Calculated properties

ordered Ga₀.₆₂₅Al₀.₃₇₅Te₀.₁₂₅Se₀.₈₇₅ [No. 156] | HSE06+D3(BJ) | enthalpy of formation -0.66 eV per atom
CsTlSe [No. 12] | PET-OMat-S (machine-learned potential) | enthalpy of formation -0.79 eV per atom
Mo₃Te₂SSe₃ [No. 8] | r²SCAN+SOC (remark: doubtful: it includes the strain energy of another functional's geometry) | enthalpy of formation -0.62 eV per atom
ordered PbS₀.₂₅Se₀.₂₅Te₀.₅ [No. 166] | LDA | enthalpy of formation -0.45 eV per atom
LaScPS [No. 160] | PET-OMAD-S (machine-learned potential) | enthalpy of formation -1.79 eV per atom
K₃Ag₃As₂ [No. 166] | r²SCAN+D3(BJ) | enthalpy of formation -0.43 eV per atom
NaLi₂Sb [No. 225] | PBEsol | enthalpy of formation -0.59 eV per atom
ordered Hg₀.₅Zn₀.₅SnTe₂ [No. 12] | PBEsol | enthalpy of formation -0.20 eV per atom
CsKSe [P42/mmc] | PBEsol | enthalpy of formation -1.06 eV per atom
Zr3RhGa3Ge2 [P-62m] | MS-PBEl (remark: doubtful: it includes the strain energy of another functional's geometry) | enthalpy of formation -0.71 eV per atom
BaCuZn₃ [No. 107] | PET-OMAD-S (machine-learned potential) (remark: doubtful: it relaxed to a cell whose proportions differ from the given one's by over 8%) | enthalpy of formation -0.10 eV per atom
Ba₄N₂FBr [No. 166] | PBEsol | enthalpy of formation -1.57 eV per atom
AlSbO4 [Cmcm] | r²SCAN (remark: doubtful: two programs disagree under PBEsol) | enthalpy of formation -2.09 eV per atom
CuGaCl₄ [No. 82] | LDA (remark: doubtful: it includes the strain energy of another functional's geometry) | enthalpy of formation -1.05 eV per atom
tungsten telluride [No. 187] | rVV10 | enthalpy of formation 0.04 eV per atom [measured: WTe2 (Pmn21): formation enthalpy = -38 kJ/mol (single crystal, 298.15 K, fluorine combustion calorimetry)]
TiCoRuCu [F-43m] | RPA@PBEsol (remark: doubtful: it includes the strain energy of another functional's geometry) | enthalpy of formation -0.07 eV per atom